Calculated properties

[GGA-PBEsol] Cs2Ca2AsSb (P4mm), keeping the Cs2Sr2AsSb lattice: average electron effective mass = 0.20 m₀
[vdW-DF2] Zn6NPBi2 (Fm-3m) (remark: doubtful): N(E) within ~0.2 eV of E_F = 0.688 states/eV per atom